DFT results

With r2SCAN+rVV10, we obtain for the band of the Hf-O stretch of OH bonded to Hf (one mode per cell) at the reacting site before the step Hf-O-H* + SiH3(NiPr2) → Hf-O-SiH3* + HNiPr2 (earlier: HfCl4 binds at O-H and loses Cl as HCl, then H2O replaces the grafted group's Cl with OH, releasing HCl (three times)) on α-cristobalite SiO2(101) with 4.9 single silanols per nm² (1.6 nm² cell) a bond length averaged over the stretching bonds of 1.916 Å and a Cartesian force constant of the bonded pair projected onto the bond axis of 25.2 eV/Å².

With GGA-PBEsol, we obtain for the band of the symmetric C-H stretch of CH3 bonded to N (6 modes per cell) at the reacting site after the step O-H* + Hf(NMe2)4 → O-Hf(NMe2)3* + HNMe2 on OH/H-terminated Ge(100)-(2×1) (one of each per dimer, all OH on the same side of the dimer row) (1.3 nm² cell) (remark: the product may have lower forms) a bond length averaged over the stretching bonds of 1.111 Å.

Calculations on the band of the O-H stretch of OH bonded to two Zr (one mode per cell) at the reacting site before the step O-H* + SiMe3(NMe2) → O-SiMe3* + HNMe2 on hydroxylated monoclinic ZrO2(-111), with 4.5 bridging OH per nm² (1.3 nm² cell) with rev-vdW-DF2 yield a bond length averaged over the stretching bonds of 0.974 Å.

Calculations on the band of the symmetric B-H stretch of BH2 bonded to Si (one mode per cell) at the reacting site after the step BH3(g) → BH2* + H* (at two bonded surface atoms (bare Si and bare Si)) on otherwise H-passivated (110) surface of Si (1.3 nm² cell) with GGA-PBEsol (remark: the product may have lower forms) yield a bond length averaged over the stretching bonds of 1.206 Å.

Calculations on the band of the antisymmetric Si-C stretch of CH3 bonded to Si (mixed with the rock of CH3 bonded to Si; 2 modes per cell) at the reacting site after the step Si-H* + SiMe3(NMe2) → Si-SiMe3* + HNMe2 on 4H-SiC(0001):H (1 H per top Si) (1.0 nm² cell) with r2SCAN+rVV10 (remark: the product may have lower forms) yield a bond length averaged over the stretching bonds of 1.882 Å, a Cartesian force constant of the bonded pair projected onto the bond axis of 13.3 eV/Å² and a fraction of the band's vibrational character from the assigned motion of 58 %.

Calculations on the band of the antisymmetric Si-C stretch of CH3 bonded to Si (mixed with the rock of CH3 bonded to Si; one mode per cell) at the reacting site after the step O-H* + SiMe3(NMe2) → O-SiMe3* + HNMe2 on hydroxylated m-HfO₂(001) surface at a bridging OH coverage of 7.6 nm⁻² (1.1 nm² cell) with rev-vdW-DF2 (remark: the product may have lower forms) yield a bond length averaged over the stretching bonds of 1.879 Å.

With GGA-PBEsol, we obtain for the band of the Mo-N stretch of N bonded to Mo and Si (mixed with the twist of NH2 bonded to two Si; Si-N stretch of N bonded to Mo and Si; one mode per cell) at the reacting site before the step N-MoF5* + NH3 → N-MoF4(NH2)* + HF (earlier: MoF6 binds at N-H and loses F as HF; one surface proton had also moved) on (0001)-oriented β-Si₃N₄ with 6.0 NH₂ and 6.0 NH surface species per nm² (1.5 nm² cell) a bond length averaged over the stretching bonds of 1.784 Å.

Calculations on the band of the O-H stretch of OH bonded to three Al (7 modes per cell) on chlorinated α-Al2O3(0001), with 5.1 terminal Cl and 5.1 bridging OH per nm² (1.4 nm² cell) with rev-vdW-DF2 yield a bond length averaged over the stretching bonds of 0.985 Å.

Calculations on the band of the N-H stretch of NH bonded to N and two Ru (one mode per cell) at the reacting site after the step N2H4 → NHNH2* + H* (N2H4 dissociates at a bond to H) on bare Ru(0001) surface (1.0 nm² cell) with GGA-PBEsol (remark: the product may have lower forms) yield a bond length averaged over the stretching bonds of 1.029 Å.

Calculations on the band of the O-H stretch of OH bonded to two In (one mode per cell) at the reacting site before the step O-H* + HfCl4 → O-HfCl3* + HCl on hydroxylated (111) surface of bixbyite In₂O₃ with a bridging OH density of 3.4 nm⁻² (1.8 nm² cell) with rev-vdW-DF2 yield a bond length averaged over the stretching bonds of 0.973 Å.

Calculations on the band of the Al-N stretch of NH2 bonded to Al (mixed with the motion of the slab's own bonds; 2 modes per cell) at the reacting site before the step N-H* + HfCl4 → N-HfCl3* + HCl on NH₂/H-terminated AlN(101̄0) (one NH₂ on each surface Al, one H on each surface N) (0.9 nm² cell) with HSE06-D3(BJ) yield a bond length averaged over the stretching bonds of 1.828 Å.